Simulation summary

When a Ga atom (bonded to 4 O at 1.79 to 1.92 Å; 2.3 Å from the defect's centre; 2.0 Å into the amorphous InGa3Zn2O8 from the interface) at an O vacancy with added 2 F (charge 0; 2.4 Å into the amorphous InGa3Zn2O8 from the interface) in a stack of a-HfO2 on a-InGa3Zn2O8 is calculated with PBEsol ΔSCF on HSE06 geometries (remark: atoms' shifts narrowly missed their lab check; one small model of the interface), the Ga 2p core-level shift with respect to the mean binding energy in the interior of a-InGa3Zn2O8 without the defect is -0.15 eV, the ΔE_init(Ga 2p) relative to the mean binding energy inside defect-free a-InGa3Zn2O8 is -0.15 eV and the final-state shift ΔEFS(Ga 2p) vs. the mean line inside a-InGa3Zn2O8 without the defect is 0.00 eV.

We ran LAK ΔSCF on r²SCAN geometries on the metal atom (of those within 4 Å) whose 1s level changes most at interstitial H (charge +1) in a-InGaZnO4 (low density, 5.24 g/cc) (remark: not checked against measurements; a learned potential made the glass; without the cell's charged background, about 0.2 eV higher per unit of positive charge; some sites aren't minima in HSE06; some sites include a lasting rearrangement of the glass) and found that its avg. ΔBE(Ga 2p) (13 Ga sites, vs. mean Ga BE of the defect-free film) is 0.28 eV, its Ga 2p BE shift vs. the defect-free film's Ga mean (lowest of 13 Ga sites) is -0.04 eV and its highest Ga 2p core-level shift among 13 Ga sites, relative to the mean Ga 2p binding energy of the defect-free film is 0.67 eV.

We ran HSE06 ΔSCF on a Ga atom (bonded to 4 O at 1.81 to 1.91 Å; 3.8 Å from the defect's centre; 2.8 Å into the amorphous InGaZnO4 from the interface) at interstitial O (charge +2; 6.2 Å into the amorphous InGaZnO4 from the interface) in a stack of amorphous SiO2 on amorphous InGaZnO4 (remark: atoms' shifts narrowly missed their lab check; one small model of the interface; includes a wider rearrangement of the stack; an unsure alignment; atoms move off their sites) and found that its EB(Ga 2p, with defect) − EB(Ga 2p, same atom without defect) is 0.31 eV.

When a Ga atom (with a share of the trapped electrons; neighbours O at 1.92 and 2.04 Å; nearest metal Zn at 2.68 Å; 2.22 Å from the defect) at an O vacancy holding one H (charge -1; as H on metal; the missing O was bonded to 1 In, 2 Ga and 1 Zn; nearest metals Zn at 2.1 Å, In at 2.2 Å, Ga at 2.2 Å, Ga at 2.8 Å and Zn at 3.1 Å) in amorphous InGaZnO_x (In/Ga/Zn molar ratio 1/4/1) is calculated with LAK ΔSCF on r²SCAN geometries (remark: not checked against measurements; a learned potential made the glass; it may ionize in a larger cell; metals trap two of the electrons, and in HSE06 such forms are almost never as stable as charge +1; without the cell's charged background, about 0.2 eV higher per unit of positive charge), the XPS chemical shift ΔEb of the Ga 2p level relative to its mean in the defect-free film is -0.97 eV.

We ran r²SCAN ΔSCF on a Ga atom (with a share of the trapped electrons; neighbours O at 1.87, 1.88 and 1.91 Å; nearest metal Ga at 2.38 Å; 4.16 Å from the defect) at interstitial H (charge -1; as a hydroxyl; nearest metals Ga at 2.6 Å, Ga at 2.6 Å, Ga at 2.8 Å, Ga at 2.8 Å and In at 3.0 Å) in a-InGaO (In:Ga = 1:5) (remark: not checked against measurements; a learned potential made the glass; the structure isn't a minimum in HSE06; metals trap two of the electrons, and in HSE06 such forms are almost never as stable as charge +1; includes a lasting rearrangement of the glass; without the cell's charged background, about 0.2 eV higher per unit of positive charge) and found that its XPS chemical shift ΔEb of the Ga 2p level relative to its mean in the defect-free film is -0.43 eV.

When the nearest metal to an H on metal at an O vacancy holding one H (charge +1) in amorphous InGaZnO_x (In/Ga/Zn molar ratio 2/1/2) is calculated with r²SCAN ΔSCF (remark: not checked against measurements; a learned potential made the glass; without the cell's charged background, about 0.2 eV higher per unit of positive charge; some sites include a lasting rearrangement of the glass), the avg. ΔBE(Ga 2p) (9 Ga sites, vs. mean Ga BE of the defect-free film) is 0.33 eV, the Ga 2p BE shift vs. the defect-free film's Ga mean (lowest of 9 Ga sites) is 0.14 eV, the highest Ga 2p core-level shift among 9 Ga sites, relative to the mean Ga 2p binding energy of the defect-free film is 0.49 eV, the avg. ΔBE(In 3d) (4 In sites, vs. mean In BE of the defect-free film) is 0.09 eV, the In 3d BE shift vs. the defect-free film's In mean (lowest of 4 In sites) is -0.12 eV and the highest In 3d core-level shift among 4 In sites, relative to the mean In 3d binding energy of the defect-free film is 0.32 eV.

We ran LAK ΔSCF on r²SCAN geometries on a Ga atom (with a share of the trapped electrons; neighbours O at 1.89, 1.90 and 2.06 Å; nearest metal Ga at 2.43 Å; 1.8 Å from the defect) at an O vacancy (charge 0; the missing O was bonded to 3 Ga; nearest metals Ga at 1.3 Å, Ga at 1.8 Å, Ga at 2.9 Å, Zn at 3.4 Å and Ga at 3.5 Å) in amorphous Ga-Zn oxide (Ga:Zn = 2:1) (remark: not checked against measurements; a learned potential made the glass; includes a lasting rearrangement of the glass) and found that its XPS chemical shift ΔEb of the Ga 2p level relative to its mean in the defect-free film is -0.48 eV.

When a Ga atom (with a share of the trapped electrons; neighbours O at 1.94, 1.96 and 1.98 Å; nearest metal Ga at 2.87 Å; 1.65 Å from the defect) at an O vacancy (charge 0; the missing O was bonded to 3 Ga; nearest metals Ga at 1.6 Å, Ga at 1.7 Å, Ga at 2.1 Å, Zn at 2.8 Å and Ga at 3.0 Å) in amorphous Ga-Zn oxide (Ga:Zn = 5:1) is calculated with HSE06 ΔSCF on r²SCAN geometries (remark: not checked against measurements; a learned potential made the glass), the XPS chemical shift ΔEb of the Ga 2p level relative to its mean in the defect-free film is -0.82 eV.